Simulation summary

Mo substituting for Hf (next to 3 C and 3 N) in Hf2ZrC2N (P3m1) (1 in 8) was studied in DFT (PBEsol), where its substitution energy equals 2.8 eV.

Within TM, the (11-20) surface of rubidium magnesium rhodium chloride RbMgRhCl6 (P312) (film thickness 9.4 Å) is found to have an ionization potential of 6.6 eV.

the lithium magnesium indium oxide LiMgInO3 (Imm2) was studied in DFT (PBEsol), where its formation energy equals -2.1 eV per atom.

ordered NbMo0.5W1.5CrN2 (I4mm) was studied in PBEsol+DMFT, where its largest lasting moment of a d shell in the paramagnet equals 1.771 μB and its largest instantaneous moment of a d shell equals 2.463 μB.

A neutral N vacancy in a sheet of GaBNP (32-atom cell, from the pure elements) was studied in DFT (PBEsol), where its formation energy equals 3.5 eV.

Fe substituting for Ru (site 1 of 2) in Ba4LaRu3O12 (C2/m) (1 in 6) was studied in DFT (r2SCAN), where its lattice constant a equals 10.24 Å, its lattice constant b equals 5.917 Å, its lattice constant c equals 10.72 Å, its mean distance from the doped site to its 6 nearest neighbours equals 1.928 Å and its change in volume per atom equals -0.681 %.

Within HISS+SOC, a sheet of HfTeHI (R3m) (1 layer) (remark: doubtful) is found to have an electron affinity of 2.2 eV.

Within hybrid DFT (HSE06), Ba2SrIn2As3P (Cm) is found to have a formation energy of -1.0 eV per atom.

Within DFT (PBEsol), the barium silver iodide BaAgI3 (C2/m) is found to have a transverse speed of sound in a polycrystal of 1.204 km/s and an elastic Debye temperature of 118.5 K.

An isolated sheet of Zr2Sn3S7Se3 (Cm) (layer count 1) was studied in HSE06+D3, where its electron affinity equals 5.1 eV.

Within hybrid DFT (HSE06), β-CsBiS2(001) (P2_1/c) (film thickness 7.2 Å) is found to have an ionization potential of 4.8 eV.

Within rVV10, a Cl atom occupying a Se lattice site (ClSe) (site 2 of 2) in InGa5Se2S4 (Cm) (site fraction 1/6) is found to have a computed widest gap near the Fermi level of 0.413 eV and a computed gap between filled and empty levels of 0.000 eV.

Within SevenNet-l3i5 (machine-learned potential), the Sr-Au-Zn-Sn compound SrAuZn2Sn (I4mm) is found to have a volume of 24 Å³ per atom.

A neutral Cl vacancy in a sheet of ZrBrCl (36-atom cell) was studied in HISS, where its computed widest gap near the Fermi level equals 0.875 eV, its computed gap between filled and empty levels equals 0.875 eV, its net spin moment of the cell equals 1 μB and its largest spin moment on one atom equals 0.530 μB.

A Fe atom occupying a Ti lattice site (FeTi) in beta-barium orthotitanate (site fraction 1/4) was studied in r2SCAN+rVV10, where its net spin moment of the cell equals 4 μB and its largest spin moment on one atom equals 2.914 μB.

Within DFT (r2SCAN), a neutral vacancy on the In sublattice (VIn) (site 1 of 2) in sodium scandium indium chloride NaScIn2Cl6 (R3) (30-atom simulation cell) is found to have a mean outward shift of the defect site's first shell of neighbours of 0.020 Å and a largest shift of a host atom of 0.702 Å.

Within r2SCAN+rVV10, the V-Ni-Ga compound VNiGa (I4mm) is found to have a density of states within about 0.4 eV of the Fermi level of 0.680 states/eV per atom.

Within PBEsol+D3(BJ), a neutral vacancy on the S sublattice (VS) (site 4 of 4) in lead tin zinc sulfide PbSn2ZnS4 (Cm) (32-atom host supercell, chemical potentials taken from the elemental phases) (remark: doubtful: it includes the strain energy of another functional's geometry) is found to have a formation energy of 2.7 eV.

Within hybrid DFT (HSE06), the (11-20) surface of sodium gallium silicide NaGaSi (P6_3/mmc) (film thickness 8.2 Å) is found to have an electron affinity of 3.5 eV.

A neutral Sn-on-In antisite (SnIn) (site 1 of 4) in Au-Ag-In-Sn compound Au5Ag3In6Sn2 (Pmm2) (32-atom simulation cell) was studied in DFT (r2SCAN), where its density of states within about 0.4 eV of the Fermi level equals 0.303 states/eV per atom.

A (10-10) film of TiNbNi2Zn2 (about 15 Å thick) was studied in DFT (r2SCAN), where its computed band gap equals 0.0 eV.

In2Ga6As2Bi5Sb (Fmm2) was studied in PET-OMAD-S (machine-learned potential), where its transverse speed of sound in a polycrystal equals 1.679 km/s and its elastic Debye temperature equals 179.4 K.

In substituting for Mg in MgZnSe2 (I-42d) (1 in 8) was studied in DFT (PBEsol), where its substitution energy equals 2.3 eV.

TiZr2TaSe8 (C2/m) was studied in rev-vdW-DF2, where its density of states within about 0.4 eV of the Fermi level equals 0.378 states/eV per atom.

Within PET-OMat-S (machine-learned potential), a neutral In-on-Ga antisite (site 2 of 5) in Ba2InGa7 (P-4m2) (30-atom cell, from the pure elements) is found to have a formation energy of 0.2 eV.

CaMgIn (Pnma) was studied in DFT (PBEsol), where its lowest optical phonon at the zone centre (negative if imaginary) equals 42.08 cm⁻¹.

The (010) surface of hafnium molybdenum germanide Hf2Mo3Ge4 (P2_1/c) (film thickness 10.2 Å) was studied in r2SCAN+D3(BJ), where its computed band gap equals 0.0 eV.

A neutral vacancy on the As sublattice (VAs) (site 1 of 5) in InAl5PAs5 (P1) (36-atom host supercell, chemical potentials taken from the elemental phases) was studied in DFT (r2SCAN), where its formation energy equals 3.9 eV.

Within rVV10, In2Ga4Te5Se (Cm) is found to have a volume of 32 Å³ per atom.

A neutral vacancy on the F sublattice (VF) in Sr2Cu2SSeF2 (P4mm) (32-atom simulation cell) was studied in r2SCAN+D3(BJ), where its net spin moment of the cell equals 1 μB and its largest spin moment on one atom equals 0.035 μB.

The (110) surface of Ta-W compound Ta5W3 (P4/mmm) (film thickness 6.8 Å) was studied in EAM (force field), where its surface energy equals 2.1 J/m².

Within DFT (PBEsol), the (11-20) surface of palladium tin selenide PdSnSe2 (R-3m) (film thickness 5.9 Å) is found to have a surface energy of 0.5 J/m².